Computed values

- sublimation 1/3 Sn3(Me)6S3(s) → SnC2H6S(g), molecular crystal, space group P21/c, Z = 8 in the primitive cell: rev-vdW-DF2 (remark: this method missed its lab check on differences between like compounds) change in zero-point vibrational energy (ZPVE) upon sublimation -5.2 kJ/mol
- solid Ga(CH2SiMe3)3 (CH2SiMe3 has SMILES C[Si](C)(C)[CH2-]), molecular solid, P-1, 2 f.u. per primitive cell, assumed isostructural with the indium analogue: rev-vdW-DF2 (remark: this method missed its lab check on differences between like compounds) change in zero-point vibrational energy (ZPVE) upon sublimation -5.5 kJ/mol